{"formula": "Ni2BC", "sg": "Amm2", "case": "1 + 1 superlattice", "xc": "r2SCAN", "ΔHf [eV atom⁻¹]": 0.16}